Calculated properties

At the GW (G0W0 from PBE) level, ZrHfO4 (space group C2) shows a calculated minimum direct band gap of 6.370 eV.